First-principles data

## MnTl₂TeO₆ (P3̄1c)
r2SCAN+U+rVV10 results
nearest-neighbour Mn–O distance: 1.91 Å
nearest-neighbour Te–O distance: 1.93 Å
nearest-neighbour Tl–O distance: 2.49 Å

## Li₂RbBN₂ (I4/mmm)
r2SCAN meta-GGA results
nearest-neighbour B–N distance: 1.34 Å
nearest-neighbour Li–N distance: 2.23 Å
nearest-neighbour Rb–B distance: 2.87 Å

## Re₂CaBa₂N₆ (C2/m)
r2SCAN meta-GGA results
nearest-neighbour Re–N distance: 1.77 Å
nearest-neighbour Ca–N distance: 2.42 Å
nearest-neighbour Ba–N distance: 2.88 Å

## Cs2AgMoCl6 (R-3m)
r2SCAN+U+rVV10 results
nearest-neighbour Mo–Cl distance: 2.47 Å
nearest-neighbour Ag–Cl distance: 2.64 Å
nearest-neighbour Cs–Cl distance: 3.65 Å

## Pu₂LaF₁₁ (Ibam)
r2SCAN+U results
nearest-neighbour Pu–F distance: 2.19 Å
nearest-neighbour La–F distance: 2.42 Å

## In₂Mg₂Ba (P4/nmm)
r2SCAN meta-GGA results
nearest-neighbour Mg–In distance: 2.89 Å
nearest-neighbour Ba–Mg distance: 3.75 Å

## Ru₆V₅Si (P2/m)
r2SCAN meta-GGA results
nearest-neighbour Ru–Si distance: 2.49 Å
nearest-neighbour V–Ru distance: 2.50 Å

## MnAgNaTe₂ (P3m1)
r2SCAN+rVV10 results
nearest-neighbour Mn–Te distance: 2.73 Å
nearest-neighbour Ag–Te distance: 2.79 Å
nearest-neighbour Na–Te distance: 3.14 Å

## RuLaGe₂ (Pnma)
r2SCAN meta-GGA results
nearest-neighbour Ru–Ge distance: 2.41 Å
nearest-neighbour La–Ge distance: 3.10 Å

## Bi₃Ba₈SbBr₄ (R3̄m)
r2SCAN+rVV10 results
nearest-neighbour Ba–Sb distance: 3.42 Å
nearest-neighbour Ba–Bi distance: 3.44 Å
nearest-neighbour Ba–Br distance: 3.52 Å

## Sc4MnPt5 (P4/mmm)
r2SCAN meta-GGA results
nearest-neighbour Mn–Pt distance: 2.75 Å
nearest-neighbour Sc–Pt distance: 2.80 Å

## Cs₄BrCl₃ (Pm3̄m)
r2SCAN+rVV10 results
nearest-neighbour Cs–Br distance: 3.50 Å
nearest-neighbour Cs–Cl distance: 3.50 Å

## C₁₀H₈N₄I₄ (P1̄)
r2SCAN+rVV10 results
nearest-neighbour C–H distance: 1.08 Å
nearest-neighbour spacing d(N–N): 1.25 Å
nearest-neighbour C–N distance: 1.34 Å
nearest-neighbour spacing d(C–C): 1.38 Å
nearest-neighbour N–I distance: 2.39 Å
nearest-neighbour spacing d(I–I): 2.84 Å

## ULa₂Ba₃P₆ (C2/m)
r2SCAN+rVV10 results
nearest-neighbour U–P distance: 2.72 Å
nearest-neighbour La–P distance: 3.01 Å
nearest-neighbour Ba–P distance: 3.21 Å

## TiCs₂Te₂Se (P1̄)
r2SCAN+rVV10 results
nearest-neighbour Ti–Se distance: 2.45 Å
nearest-neighbour Ti–Te distance: 2.54 Å
nearest-neighbour Cs–Se distance: 3.77 Å

## Sc2NbC2 (R-3m)
r2SCAN meta-GGA results
nearest-neighbour Sc–C distance: 2.24 Å
nearest-neighbour Nb–C distance: 2.27 Å

## Ca₅Si₂Te₂ (Cmce)
r2SCAN+rVV10 results
nearest-neighbour spacing d(Si–Si): 2.53 Å
nearest-neighbour Ca–Si distance: 3.06 Å
nearest-neighbour Ca–Te distance: 3.18 Å

## Na2TlSbF6 (R3)
r2SCAN meta-GGA results
nearest-neighbour Sb–F distance: 2.05 Å
nearest-neighbour Na–F distance: 2.22 Å
nearest-neighbour Tl–F distance: 2.68 Å

## NiMoZr₂ (P4/mmm)
r2SCAN meta-GGA results
nearest-neighbour Zr–Ni distance: 2.83 Å
nearest-neighbour Zr–Mo distance: 2.84 Å

## Al₅Fe₆Ti (C2/m)
r2SCAN meta-GGA results
nearest-neighbour Fe–Al distance: 2.43 Å
nearest-neighbour spacing d(Fe–Fe): 2.43 Å
nearest-neighbour Ti–Fe distance: 2.52 Å

## Al₄GaRh (I4₁/amd)
r2SCAN meta-GGA results
nearest-neighbour Rh–Al distance: 2.51 Å
nearest-neighbour Ga–Al distance: 2.63 Å

## KNiBr4 (P-1)
r2SCAN+U+rVV10 results
nearest-neighbour Ni–Br distance: 2.44 Å
nearest-neighbour K–Br distance: 3.24 Å

## Ag2TeSe2S (Cmc21)
r2SCAN+rVV10 results
nearest-neighbour Te–S distance: 2.40 Å
nearest-neighbour Ag–S distance: 2.49 Å
nearest-neighbour Te–Se distance: 2.52 Å

## RhCoZr₂As₂ (Pm)
r2SCAN meta-GGA results
nearest-neighbour Co–As distance: 2.49 Å
nearest-neighbour Zr–Co distance: 2.49 Å
nearest-neighbour Zr–Rh distance: 2.58 Å

## Fr₃P₂ (C2/c)
r2SCAN+rVV10 results
nearest-neighbour spacing d(P–P): 2.15 Å
nearest-neighbour Fr–P distance: 3.57 Å

## YBaSe₂ (R3m)
r2SCAN+rVV10 results
nearest-neighbour Y–Se distance: 2.88 Å
nearest-neighbour Ba–Se distance: 3.21 Å

## PbIrZrLi (F4̄3m)
r2SCAN meta-GGA results
nearest-neighbour Li–Pb distance: 2.83 Å
nearest-neighbour Li–Zr distance: 2.83 Å
nearest-neighbour Zr–Ir distance: 2.83 Å

## NaClO2·3H2O (P-1)
r2SCAN+rVV10 results
nearest-neighbour H–O distance: 0.97 Å
nearest-neighbour Cl–O distance: 1.57 Å
nearest-neighbour Na–O distance: 2.33 Å

## Ru₅WV₆ (Cmmm)
r2SCAN meta-GGA results
nearest-neighbour V–Ru distance: 2.59 Å
nearest-neighbour V–W distance: 2.59 Å

## Ti3Cu4Si2 (P-62m)
r2SCAN meta-GGA results
nearest-neighbour Cu–Si distance: 2.32 Å
nearest-neighbour spacing d(Cu–Cu): 2.43 Å
nearest-neighbour Ti–Cu distance: 2.53 Å

## C₁₇H₁₆O₅ (P1̄)
r2SCAN+rVV10 results
nearest-neighbour C–H distance: 1.08 Å
nearest-neighbour C–O distance: 1.22 Å
nearest-neighbour spacing d(C–C): 1.35 Å

## Sn₅Te₇ (C2/m)
r2SCAN+rVV10 results
nearest-neighbour Sn–Te distance: 2.94 Å